Calculated properties

compound	space group	system	functional	electron affinity [eV]
trigonal MgZnO<sub>2</sub>	P3m1	(11-20) facet, 8.2 Å film	BLYP	3.45